## clean ZrN(100) surface, ordered monolayer of the carboxylic acid C7H6O2 (R-COOH → RCOO* + ½ H2, R = phenyl), Γ = 3.18 molecules nm⁻², 1/cell
BEEF-vdW on rev-vdW-DF2 geometries results
remark: not checked against measurements
ΔE_rxn per molecule (vs uncoated surface + gas, negative if favourable): -3.01 eV
bare-substrate work function: 2.71 eV

## outward diffusion of O at the Ru(10-11) surface, 1.5 O atoms/nm², from its most stable site 2.15 to 4.3 Å deep to that up to 2.15 Å deep
rev-vdW-DF2 results
remark: this method missed its lab check
overall activation barrier Ea (not ZPE-corrected): 1.35 eV
shift in activation energy due to zero-point vibrations: -0.04 eV
pre-exponential factor at 300 °C: 9.4e+12 s⁻¹

## monoclinic HfO2 (P2_1/c), Al–Sn complex (AlHf–SnHf), charge 0, spin 1/2, about C1 symmetry, nucleus: O with 1 Sn at 2.04 Å and 2 Hf at 2.07 to 2.17 Å, 2.77 Å from the atom with the most spin
hybrid DFT (HSE06) results
remark: a lower, rearranged state exists
a_iso(¹⁷O): -5.91 MHz
anisotropic ¹⁷O hyperfine coupling constant b (A∥ = a + 2b): -5.65 MHz
oxygen-17 quadrupole coupling constant (QCC): -4.11 MHz
EFG asymmetry parameter η: 0.52
integrated spin magnetization in the atom's Voronoi volume: 0.029 electrons
spin-up minus spin-down s occupation in the atom's PAW sphere: 0.001 electrons

## amorphous Ga2O3 (a-Ga2O3), O atom (bonded to 3 Ga at 1.87 to 1.88 Å), sample 5, generated by quenching, no defect introduced
HSE06 on r²SCAN geometries results
remark: such values missed their lab check; a learned potential made the glass
¹⁷O quadrupolar coupling constant C_Q: 4.80 MHz